Simulation summary

* LiYBr<sub>4</sub> in P2/m: HSE06+D3 volume 30.4 Å³/atom